Task: estimate the DFT-r2SCAN result for Ta3HfCu3O12 (P2/c, #13).
Answer: incompressibility 226 GPa

Task: estimate the DFT-r2SCAN result for Ba2Nb4O6N (I4/mmm).
Answer: theoretical density 6.65 g/cm3, formation energy ΔEcp relative to the most competing phases 143 meV atom⁻¹, E_coh 6.47 eV/atom and density of states at the Fermi energy 0.35 per eV per atom

Task: estimate the r2SCAN+U+rVV10 result for the (102) surface of T′-La2CuO4 (I4/mmm) (remark: may be polar).
Answer: surface energy 1.26 J/m²

Q: What does DFT-r2SCAN give for AlGaSeS (R3m, #160)?
A: The volume is 24.1 Å^3/atom.

Task: estimate the DFT-r2SCAN result for CoNi7NSe15 (Cm, #8).
Answer: volume 17.8 Å^3/atom

Q: What does DFT-r2SCAN give for Al2Tl2Hf8N5 (P-3m1, #164)?
A: The magnetization M is 0.00 μB/atom.

Task: estimate the r2SCAN+rVV10 result for orthorhombic magnesium tin nitride.
Answer: magnetization M 0.00 μB/atom

Q: What does PET-MAD, in a cluster expansion on structures that the potential relaxed and DFT didn't give for B1 lead monotelluride?
A: The proportion of antisites at 1000 K predicted by a cluster expansion of machine learning interatomic potential energies is 0.0 % and the ordering energy from an MLIP-based cluster expansion is 361 meV atom⁻¹.

Q: What does DFT-PBEsol give for a (110) slab of NiWTi2 (Fm-3m, #225) (nonmagnetic calculation)?
A: The electron work function is 4.51 eV.

Q: What does DFT-r2SCAN give for TaAlBe8Pb2O14 (Pmc2_1, #26)?
A: The modulus of rigidity is 132 GPa and the Young's modulus (Y) is 326 GPa.

Task: estimate the DFT-r2SCAN result for GaZnCuSrSe2S2 (P3_1, #144).
Answer: volume 22.9 Å^3/atom

Q: What does DFT-r2SCAN give for Co7Sc4Ge6 (Im-3m, #229)?
A: The modulus of rigidity is 102 GPa and the Young's modulus (Y) is 246 GPa.